First-principles data

Crystal & Case & Theory & Remark & Result \\
\hline
polar o-ZrO2 with 12.5% of the cations replaced by Te & zero stress, one Zr28Te4O64 SQS supercell, coherent switching path through the t-phase & r²SCAN+rVV10 & the tetragonal structure is distorted & V/N_cation at the transition state 34.83 Å^3; calculated bandgap energy (at the transition state) 3.29 eV \\
wurtzite Al0.75Sc0.25N with Zn on 18.8% of the cation sites and compensating vacancies on 6.25% of the N sites & zero stress, single Al27Sc12Zn9N45 SQS, lowest-energy unconstrained switching path found, 48 f.u. reversed & r²SCAN+rVV10 & - & V/N_cation at the transition state 23.43 Å^3; axial ratio c/a of the saddle-point configuration 1.517; calculated bandgap energy (at the transition state) 1.33 eV \\
polar orthorhombic (Pca21) HfO2 with In on 3.12% of the cation sites and Nb on 3.12% of the cation sites & stress-free, one quasi-random Hf30InNbO64 cell, lowest unconstrained path found for polarization reversal in 32 formula units & r²SCAN+rVV10 & - & V/N_cation at the transition state 32.86 Å^3; calculated bandgap energy (at the transition state) 3.74 eV \\
Zr-doped o-HfO2 (Pca2₁) at 75% of the cation sites, with the dopants layered in successive adjacent cation planes perpendicular to b & Zr24Hf8O64 supercell, cell shape and volume relaxed to zero stress & r²SCAN+rVV10 & - & average volume per cation 33.69 Å^3; average polar anion displacement relative to the fluorite structure 0.288 angstrom \\
wurtzite AlN:Mg,Hf (12.5 cation% Mg, 12.5 cation% Hf, substituted only in every second basal plane) & Al36Mg6Hf6N48 supercell, cell shape and volume relaxed to zero stress & r²SCAN+rVV10 & - & average volume per cation 22.34 Å^3; c-to-a ratio 1.584; internal parameter u averaged over the cell 0.3845 \\
wurtzite BeO doped with 16.7% Mg on the cation sites & cell and ions relaxed to zero stress, single Be40Mg8O48 SQS cell & r²SCAN+rVV10 & - & average volume per cation 15.06 Å^3; c-to-a ratio 1.599; internal parameter u averaged over the cell 0.3818 \\
polar o-HfO2 with 6.25% of the cations replaced by Ce & (001) film, -3% epitaxial strain, one Hf30Ce2O64 SQS supercell & r²SCAN+rVV10 & - & average volume per cation 32.30 Å^3; average polar anion displacement relative to the fluorite structure 0.297 angstrom; (σxx + σyy)/2 with z along the plane normal, tensile positive -15.7 GPa \\
wurtzite AlN doped with 4.17% Y on the cation sites & zero stress, single Al46Y2N48 SQS, lowest-energy unconstrained switching path found, 48 f.u. reversed & r²SCAN+rVV10 & - & V/N_cation at the transition state 21.68 Å^3; axial ratio c/a of the saddle-point configuration 1.616; calculated bandgap energy (at the transition state) 4.13 eV \\
antipolar orthorhombic (Pbca) Hf0.5Zr0.5O2 with Sc on 3.12% of the cation sites and Ta on 3.12% of the cation sites & stress-free, one quasi-random Hf15Zr15ScTaO64 cell & r²SCAN+rVV10 & - & average volume per cation 33.14 Å^3 \\
polar orthorhombic (Pca21) HfO2 with Gd on 6.25% of the cation sites, Sc on 6.25% of the cation sites and compensating vacancies on 3.12% of the O sites & stress-free, one quasi-random Hf28Gd2Sc2O62 cell & r²SCAN+rVV10 & - & average volume per cation 33.57 Å^3; average polar anion displacement relative to the fluorite structure 0.253 angstrom \\
wurtzite GaN doped with 8.33% Gd on the cation sites & (0001) thin film, in-plane biaxial strain 0%, one Ga44Gd4N48 quasirandom supercell, homogeneous ferroelectric switching along the path through the planar h-BN-like configuration & r²SCAN+rVV10 & 4f levels left out & V/N_cation at the transition state 23.33 Å^3; axial ratio c/a of the saddle-point configuration 1.591; calculated bandgap energy (at the transition state) 2.23 eV \\
polar orthorhombic (Pca21) HfO2 & stress-free & r²SCAN+rVV10 & - & average volume per cation 33.10 Å^3; average polar anion displacement relative to the fluorite structure 0.286 angstrom \\
polar orthorhombic (Pca21) HfO2 with Mo on 12.5% of the cation sites and compensating vacancies on 6.25% of the cation sites & stress-free, one quasi-random Hf26Mo4O64 cell, uniform polarization reversal with oxygen crossing the cation planes, through Pbcm & r²SCAN+rVV10 & - & V/N_cation at the transition state 32.48 Å^3; calculated bandgap energy (at the transition state) 2.24 eV \\
Pca2₁ ZrO2 with 3.12% Ca on cation sites, compensated by vacancies on 1.56% of O sites & (111) epitaxial film, biaxial strain of +3%, alloy modelled by one Zr31CaO63 SQS, spatially uniform switching where the spacer layers turn polar and the polar layers turn into spacers & r²SCAN+rVV10 & - & V/N_cation at the transition state 34.95 Å^3; calculated bandgap energy (at the transition state) 4.16 eV \\
wurtzite AlN doped with 4.17% B on the cation sites & (0001) film, +1% epitaxial strain, one Al46B2N48 SQS supercell & r²SCAN+rVV10 & - & average volume per cation 20.61 Å^3; c-to-a ratio 1.578; internal parameter u averaged over the cell 0.3841; (σxx + σyy)/2 with z along the plane normal, tensile positive 4.7 GPa \\
polar orthorhombic (Pca21) Hf0.5Zr0.5O2 with Fe on 12.5% of the cation sites and compensating vacancies on 3.12% of the O sites & stress-free, one quasi-random Hf14Zr14Fe4O62 cell & r²SCAN+rVV10 & - & average volume per cation 33.31 Å^3; average polar anion displacement relative to the fluorite structure 0.216 angstrom; net spin magnetization per simulation cell (FM initial moments) 20 Bohr magnetons \\
Co-doped orthorhombic Pbcn HfO2 with 6.25% of cation sites doped and charge-compensating O vacancies on 3.12% of O sites & cell and ions relaxed to zero stress, single Hf30Co2O62 SQS cell & r²SCAN+rVV10 & - & average volume per cation 36.29 Å^3; net spin magnetization per simulation cell (FM initial moments) 6 Bohr magnetons \\
wurtzite GaN with Lu on 8.33% of the cation sites & (0001) film at -1% biaxial strain, one quasi-random Ga44Lu4N48 cell & r²SCAN+rVV10 & - & average volume per cation 23.06 Å^3; c-to-a ratio 1.642; internal parameter u averaged over the cell 0.3758; (σxx + σyy)/2 with z along the plane normal, tensile positive -4.1 GPa \\
Ba-doped orthorhombic Pbcn HfO2 with 3.12% of cation sites doped and charge-compensating O vacancies on 1.56% of O sites & Hf31BaO63 SQS supercell, one configuration, matched to the polar phase's (001) plane at -3% biaxial strain, own lowest-energy orientation & r²SCAN+rVV10 & - & average volume per cation 35.89 Å^3; (σxx + σyy)/2 with z along the plane normal, tensile positive -6.3 GPa \\
wurtzite AlN with La on 16.7% of the cation sites, with the dopants confined to every second basal plane & stress-free, Al40La8N48 cell, lowest unconstrained path found for polarization reversal in 48 formula units & r²SCAN+rVV10 & - & V/N_cation at the transition state 24.09 Å^3; axial ratio c/a of the saddle-point configuration 1.617; calculated bandgap energy (at the transition state) 2.19 eV \\
Zr:HfO2 in the antipolar Pbca phase, 50 cation% Zr & cell and ions relaxed to zero stress, single Hf16Zr16O64 SQS cell & r²SCAN+rVV10 & - & average volume per cation 33.26 Å^3 \\
Ga,F-codoped polar orthorhombic Hf0.5Zr0.5O2 (Pca2₁) with Ga on 3.12% of cation sites and F on 1.56% of anion sites & zero stress, single Zr16Hf15GaO63F SQS, lowest-energy unconstrained switching path found, 32 f.u. reversed & r²SCAN+rVV10 & - & V/N_cation at the transition state 33.53 Å^3; calculated bandgap energy (at the transition state) 4.73 eV \\
tetragonal (P42/nmc) Hf0.5Zr0.5O2 with Ca on 3.12% of the cation sites and compensating vacancies on 1.56% of the O sites & clamped to the polar phase's (111) plane at 0% biaxial strain, in its own lowest orientation, one quasi-random Zr16Hf15CaO63 cell & r²SCAN+rVV10 & - & average volume per cation 33.36 Å^3; (σxx + σyy)/2 with z along the plane normal, tensile positive -0.1 GPa \\
rock salt GaN with Si on 18.8% of the cation sites and compensating vacancies on 6.25% of the cation sites & stress-free, one quasi-random Ga36Si9N48 cell & r²SCAN+rVV10 & - & average volume per cation 18.02 Å^3 \\
Y,Si-codoped polar orthorhombic (Pca2_1) ZrO2 with Y on 12.5% and Si on 6.25% of the cation sites and compensating vacancies on 3.12% of the O sites & zero stress, single Zr26Y4Si2O62 SQS, lowest-energy unconstrained switching path found, 32 f.u. reversed & r²SCAN+rVV10 & - & V/N_cation at the transition state 33.94 Å^3; calculated bandgap energy (at the transition state) 3.80 eV \\
Sr-substituted m-phase ZrO2 (P21/c) with a Sr cation fraction of 3.12% and a compensating O-vacancy fraction of 1.56% & Zr31SrO63 SQS supercell, one configuration, matched to the polar phase's (111) plane at +1% biaxial strain, own lowest-energy orientation & r²SCAN+rVV10 & - & average volume per cation 33.76 Å^3; (σxx + σyy)/2 with z along the plane normal, tensile positive -4.4 GPa \\
(Be, Hf)-codoped w-AlN with Be on 12.5% and Hf on 12.5% of cation sites & cell and ions relaxed to zero stress, single Al36Be6Hf6N48 SQS cell & r²SCAN+rVV10 & - & average volume per cation 21.13 Å^3; c-to-a ratio 1.557; internal parameter u averaged over the cell 0.3893 \\
polar o-HfO2 with 12.5% of the cations replaced by Te & fully relaxed, one Hf28Te4O64 SQS, uniform shift-across (SA) switching path through Pbcm, O passing through the cation planes & r²SCAN+rVV10 & - & V/N_cation at the transition state 33.52 Å^3; calculated bandgap energy (at the transition state) 3.67 eV \\
tetragonal (P42/nmc) ZrO2 with Si on 6.25% of the cation sites & clamped to the polar phase's (111) plane at 0% biaxial strain, in its own lowest orientation, one quasi-random Zr30Si2O64 cell & r²SCAN+rVV10 & - & average volume per cation 33.67 Å^3; (σxx + σyy)/2 with z along the plane normal, tensile positive 1.6 GPa \\
Y-substituted m-phase Hf0.5Zr0.5O2 (P21/c) with an Y cation fraction of 6.25% and a compensating O-vacancy fraction of 1.56% & Hf15Zr15Y2O63 SQS supercell, one configuration, matched to the polar phase's (001) plane at +3% biaxial strain, own lowest-energy orientation & r²SCAN+rVV10 & - & average volume per cation 35.65 Å^3; (σxx + σyy)/2 with z along the plane normal, tensile positive 3.8 GPa \\
wurtzite AlN doped with 27.1% Sc on the cation sites & (0001) film, +1% epitaxial strain, one Al35Sc13N48 SQS supercell & r²SCAN+rVV10 & - & average volume per cation 22.79 Å^3; c-to-a ratio 1.518; internal parameter u averaged over the cell 0.3963; (σxx + σyy)/2 with z along the plane normal, tensile positive 3.2 GPa \\
polar orthorhombic (Pca21) ZrO2 & stress-free, lowest unconstrained path found for polarization reversal in 32 formula units & r²SCAN+rVV10 & - & V/N_cation at the transition state 33.99 Å^3; calculated bandgap energy (at the transition state) 4.67 eV \\